crystal, space group, theory, ρλ product along the least favorable axis [×10⁻¹⁶ Ω m²]
LaMg2In, P4/mmm, r²SCAN, 21.5